Calculated properties

r²SCAN shifted to the HSE06 gap predicts that tetragonal KTl2PaF8 in I-4m2 has a static refractive index n(0) of 1.68, an ε∞ of 2.81, a refractive index at a wavelength of 589 nm of 1.71, a Δn (long-wavelength limit) of 0.006, an optical birefringence at 589 nm of 0.007 and an Abbe's number of 31.

r²SCAN+rVV10 shifted to the HSE06 gap gives orthorhombic Ca11GaSb9 in Iba2 a static refractive index n(0) of 3.47, an ε∞ of 12.1, a refractive index at a wavelength of 589 nm of 4.66, a Δn (long-wavelength limit) of 0.219, an optical birefringence at 589 nm of 0.928 and a direct absorption onset at α = 1 μm⁻¹ of 1.56 eV.

r²SCAN+rVV10 shifted to the HSE06 gap gives orthorhombic Sr3GaSb3 in Cmce a static refractive index n(0) of 3.21, an ε∞ of 10.3, a refractive index at a wavelength of 589 nm of 3.83, a Δn (long-wavelength limit) of 0.126, an optical birefringence at 589 nm of 0.381 and a direct absorption onset at α = 1 μm⁻¹ of 1.15 eV.

r²SCAN+rVV10 shifted to the HSE06 gap gives monoclinic In2NpBr4Cl2 in C2/m a static refractive index n(0) of 2.09, an ε∞ of 4.37, a refractive index at a wavelength of 589 nm of 2.20, a Δn (long-wavelength limit) of 0.055, an optical birefringence at 589 nm of 0.083 and a direct absorption onset at α = 1 μm⁻¹ of 2.60 eV.

r²SCAN+rVV10 shifted to the HSE06 gap predicts that monoclinic Cs2AcScSe4 in P2/m has a static refractive index n(0) of 2.30, an ε∞ of 5.27, a refractive index at a wavelength of 589 nm of 2.48, a Δn (long-wavelength limit) of 0.101, an optical birefringence at 589 nm of 0.161 and a direct absorption onset at α = 1 μm⁻¹ of 2.77 eV.

r²SCAN+rVV10 shifted to the HSE06 gap gives monoclinic ordered TlIn0.5Ga0.5I2 in P2/m a static refractive index n(0) of 2.57, an ε∞ of 6.60, a refractive index at a wavelength of 589 nm of 2.89, a Δn (long-wavelength limit) of 0.005, an optical birefringence at 589 nm of 0.007 and a direct absorption onset at α = 1 μm⁻¹ of 2.18 eV.

r²SCAN shifted to the HSE06 gap predicts that tetragonal CdTh(AsO4)2 in I-4m2 has a static refractive index n(0) of 1.83, an ε∞ of 3.36, a refractive index at a wavelength of 589 nm of 1.86, a Δn (long-wavelength limit) of 0.077, an optical birefringence at 589 nm of 0.080 and an Abbe's number of 48.

r²SCAN+rVV10 shifted to the HSE06 gap gives triclinic C16H24CoN2O14S2 in P-1 a static refractive index n(0) of 1.80, an ε∞ of 3.24, a refractive index at a wavelength of 589 nm of 1.90, a Δn (long-wavelength limit) of 0.560, an optical birefringence at 589 nm of 0.762 and a direct absorption onset at α = 1 μm⁻¹ of 3.02 eV.

r²SCAN+rVV10 shifted to the HSE06 gap gives orthorhombic Ba3InAs3 in Cmce a static refractive index n(0) of 2.96, an ε∞ of 8.75, a refractive index at a wavelength of 589 nm of 3.56, a Δn (long-wavelength limit) of 0.100, an optical birefringence at 589 nm of 0.119 and a direct absorption onset at α = 1 μm⁻¹ of 1.29 eV.

r²SCAN shifted to the HSE06 gap gives NaBO2 in R-3c a static refractive index n(0) of 1.54, an ε∞ of 2.37, a refractive index at a wavelength of 589 nm of 1.55, a Δn (long-wavelength limit) of 0.097, an optical birefringence at 589 nm of 0.101 and an Abbe's number of 70. Experiment gives NaBO2 (R-3c) a refractive index of 1.57 (at 589 nm, middle principal value).

r²SCAN+rVV10 shifted to the HSE06 gap predicts that PrNdGeI2 in P3m1 has a static refractive index n(0) of 3.67, an ε∞ of 13.5, a refractive index at a wavelength of 589 nm of 2.15, a Δn (long-wavelength limit) of 1.123, an optical birefringence at 589 nm of 1.253 and a direct absorption onset at α = 1 μm⁻¹ of 0.69 eV.

r²SCAN+U shifted to the HSE06 gap gives monoclinic Li2Fe3(P2O7)2 in P21/c a static refractive index n(0) of 1.68, an ε∞ of 2.82, a refractive index at a wavelength of 589 nm of 1.69, a Δn (long-wavelength limit) of 0.015, an optical birefringence at 589 nm of 0.016 and an Abbe's number of 59.

r²SCAN+U shifted to the HSE06 gap predicts that monoclinic RbFePaO5 in C2/c has a static refractive index n(0) of 2.22, an ε∞ of 4.91, a refractive index at a wavelength of 589 nm of 2.53, a Δn (long-wavelength limit) of 0.343, an optical birefringence at 589 nm of 0.793 and a direct absorption onset at α = 1 μm⁻¹ of 1.71 eV.

r²SCAN+rVV10 shifted to the HSE06 gap predicts that orthorhombic TlCuPaTe3 in Cmcm has a static refractive index n(0) of 2.93, an ε∞ of 8.61, a refractive index at a wavelength of 589 nm of 3.30, a Δn (long-wavelength limit) of 0.168, an optical birefringence at 589 nm of 0.260 and a direct absorption onset at α = 1 μm⁻¹ of 1.93 eV.

r²SCAN+U shifted to the HSE06 gap predicts that monoclinic Ca2NiIrO6 in P21/c has a static refractive index n(0) of 2.61, an ε∞ of 6.80, a refractive index at a wavelength of 589 nm of 3.47, a Δn (long-wavelength limit) of 0.097, an optical birefringence at 589 nm of 0.564 and a direct absorption onset at α = 1 μm⁻¹ of 1.92 eV.

r²SCAN+rVV10 shifted to the HSE06 gap gives orthorhombic CsNaPtP2 in Cmcm a static refractive index n(0) of 3.11, an ε∞ of 9.68, a refractive index at a wavelength of 589 nm of 3.79, a Δn (long-wavelength limit) of 1.013, an optical birefringence at 589 nm of 1.047 and a direct absorption onset at α = 1 μm⁻¹ of 1.16 eV.

r²SCAN shifted to the HSE06 gap + SOC predicts that KPaPd2Sb2 in P-3m1 has a static refractive index n(0) of 4.44, an ε∞ of 19.7, a refractive index at a wavelength of 589 nm of 3.14, a Δn (long-wavelength limit) of 1.302, an optical birefringence at 589 nm of 0.459 and a direct absorption onset at α = 1 μm⁻¹ of 0.73 eV.

r²SCAN+rVV10 shifted to the HSE06 gap predicts that monoclinic K2NaErBr6 in P21/c has a static refractive index n(0) of 1.75, an ε∞ of 3.05, a refractive index at a wavelength of 589 nm of 1.78, a Δn (long-wavelength limit) of 0.005, an optical birefringence at 589 nm of 0.006 and an Abbe's number of 33.

r²SCAN shifted to the HSE06 gap gives NaLaScNbO6 in C2/m a static refractive index n(0) of 2.06, an ε∞ of 4.26, a refractive index at a wavelength of 589 nm of 2.11, a Δn (long-wavelength limit) of 0.040, an optical birefringence at 589 nm of 0.044 and an Abbe's number of 31.

r²SCAN+U+rVV10 shifted to the HSE06 gap gives Na2MnCl6 in R-3 a static refractive index n(0) of 2.06, an ε∞ of 4.26, a refractive index at a wavelength of 589 nm of 2.44, a Δn (long-wavelength limit) of 0.019, an optical birefringence at 589 nm of 0.088 and a direct absorption onset at α = 1 μm⁻¹ of 2.28 eV.

r²SCAN+rVV10 shifted to the HSE06 gap gives C16H20AuN4NaO4S6 in P-1 a static refractive index n(0) of 2.08, an ε∞ of 4.32, a refractive index at a wavelength of 589 nm of 2.73, a Δn (long-wavelength limit) of 0.931, an optical birefringence at 589 nm of 2.244 and a direct absorption onset at α = 1 μm⁻¹ of 2.17 eV.

r²SCAN+U shifted to the HSE06 gap predicts that orthorhombic CoPO4 in Pna21 has a static refractive index n(0) of 1.71, an ε∞ of 2.92, a refractive index at a wavelength of 589 nm of 1.79, a Δn (long-wavelength limit) of 0.095, an optical birefringence at 589 nm of 0.129 and an Abbe's number of 9.2.

r²SCAN+rVV10 shifted to the HSE06 gap predicts that monoclinic Cs3RbK2Cl6 in C2/m has a static refractive index n(0) of 1.57, an ε∞ of 2.46, a refractive index at a wavelength of 589 nm of 1.59, a Δn (long-wavelength limit) of 0.002, an optical birefringence at 589 nm of 0.003 and an Abbe's number of 49.

r²SCAN+rVV10 shifted to the HSE06 gap predicts that BaSr2PbS4 in Imma has a static refractive index n(0) of 2.35, an ε∞ of 5.53, a refractive index at a wavelength of 589 nm of 2.50, a Δn (long-wavelength limit) of 0.010, an optical birefringence at 589 nm of 0.016 and an Abbe's number of 12.

r²SCAN shifted to the HSE06 gap gives triclinic Li8Nb2O9 in P-1 a static refractive index n(0) of 1.93, an ε∞ of 3.71, a refractive index at a wavelength of 589 nm of 1.97, a Δn (long-wavelength limit) of 0.030, an optical birefringence at 589 nm of 0.035 and an Abbe's number of 32.

r²SCAN shifted to the HSE06 gap gives tetragonal Ba2Ca2OSe2F2 in I4/mmm a static refractive index n(0) of 1.99, an ε∞ of 3.95, a refractive index at a wavelength of 589 nm of 2.05, a Δn (long-wavelength limit) of 0.040, an optical birefringence at 589 nm of 0.045 and an Abbe's number of 23.

r²SCAN+rVV10 shifted to the HSE06 gap gives monoclinic RbInP2Se7 in C2 a static refractive index n(0) of 2.47, an ε∞ of 6.10, a refractive index at a wavelength of 589 nm of 2.75, a Δn (long-wavelength limit) of 0.105, an optical birefringence at 589 nm of 0.245 and a direct absorption onset at α = 1 μm⁻¹ of 2.26 eV.

r²SCAN shifted to the HSE06 gap gives monoclinic Li2PuSbSe4 in P2/m a static refractive index n(0) of 2.99, an ε∞ of 8.92, a refractive index at a wavelength of 589 nm of 3.42, a Δn (long-wavelength limit) of 0.231, an optical birefringence at 589 nm of 0.352 and a direct absorption onset at α = 1 μm⁻¹ of 1.82 eV.

r²SCAN shifted to the HSE06 gap predicts that ZnTa2O6 in P321 has a static refractive index n(0) of 2.18, an ε∞ of 4.74, a refractive index at a wavelength of 589 nm of 2.23, a Δn (long-wavelength limit) of 0.082, an optical birefringence at 589 nm of 0.097 and an Abbe's number of 29.

r²SCAN+U shifted to the HSE06 gap predicts that triclinic KAg2UCl8 in P-1 has a static refractive index n(0) of 1.87, an ε∞ of 3.50, a refractive index at a wavelength of 589 nm of 1.88, a Δn (long-wavelength limit) of 0.173, an optical birefringence at 589 nm of 0.138 and a direct absorption onset at α = 1 μm⁻¹ of 1.61 eV.

r²SCAN shifted to the HSE06 gap gives monoclinic Na2ThPuN4 in P2/m a static refractive index n(0) of 2.97, an ε∞ of 8.82, a Δn (long-wavelength limit) of 1.311, an optical birefringence at 589 nm of 2.643, a direct absorption onset at α = 1 μm⁻¹ of 1.59 eV and a calculated energy difference ΔE (absorption onset minus band gap) of 0.19 eV.

r²SCAN shifted to the HSE06 gap + SOC predicts that cubic CsRb2IrH6 in Fm-3m has a static refractive index n(0) of 1.85, an ε∞ of 3.42, a refractive index at a wavelength of 589 nm of 1.90, an Abbe's number of 25, a direct absorption onset at α = 1 μm⁻¹ of 4.39 eV and a calculated energy difference ΔE (absorption onset minus band gap) of 0.16 eV.